First-principles data

DFT (PBE) run on AlNi in R-3m, (11-20) slab, 5.4 Å thick finished: density of states within about 0.2 eV of the Fermi level = 0.593 states/eV per atom
DFT (PBEsol) run on NiCoO2 in R-3m, Bi substituting for Co, 1 in 7 finished: substitution energy = 2.82 eV
r2SCAN meta-GGA run on Ba2F2ClI in P4mm finished: mean electronic relative permittivity = 3.053, long-wavelength refractive index (mean over directions) = 1.747, birefringence (extraordinary less ordinary index) = -0.037
SevenNet-l3i5 (machine-learned potential) run on MnP in Pnma finished: formation energy = -0.66 eV/atom; vs experiment: formation enthalpy = -0.586 eV/atom
DFT (PBE) run on ordered Na0.5Li0.5TaO3 in R3 finished: density = 6.936 g/cm³, mean distance to the nearest neighbour = 2.003 Å, lattice constant a = 5.398 Å, lattice constant c = 13.88 Å, mean distance from Li to its 6 nearest neighbours = 2.247 Å, mean distance from Na to its 6 nearest neighbours = 2.455 Å
DFT (PBEsol) run on Ca2CuO2Cl2 in I4/mmm, (100) surface, 7.7 Å film finished: mean distance to the nearest neighbour = 2.257 Å, distance between the film's outermost nuclei = 6.768 Å, shortest distance between two atoms = 1.897 Å
r2SCAN meta-GGA run on Ni2Fe5 in C2/m finished: net magnetic moment = 2.13 μB/atom
BLYP run on CoFe5 in Cmmm finished: computed band gap = 0.00 eV
DFT (PBEsol) run on Ti2HfMoC4 in P2/m, neutral C vacancy (next to 1 Hf, 2 Mo and 3 Ti), 32-atom cell, from the pure elements (remark: doubtful: it includes the strain energy of another functional's geometry) finished: formation energy = -0.13 eV
PBE+D3(BJ) run on RuOCl2 in Immm, sheet, 3 monolayers finished: work function = 5.70 eV
DFT (PBEsol) run on In6PAs5 in Cm, neutral phosphorus-on-arsenic antisite defect (site 4 of 5), relative to the pure elements, supercell of 36 atoms finished: formation energy = 0.00 eV
r2SCAN+D4 run on Cu3AgO2 in Cmce, (110) slab, 8.7 Å thick finished: electron affinity = 5.19 eV